Simulation summary

Compound; Case; Theory; Remark; Vibrational frequency in the harmonic approximation [cm^-1]
α-cristobalite SiO₂(101) with a single-silanol density of 4.9 nm⁻²; band of the Se-H stretch of SeH bonded to Hf (one mode per cell) at the reacting site after the step O-HfCl3* + H2Se → O-HfCl2(SeH)* + HCl (earlier: HfCl4 binds at O-H and loses Cl as HCl), 1.6 nm² cell; HSE06-D3(BJ); "such values missed their lab check in r2SCAN+rVV10; the product may have lower forms"; 2439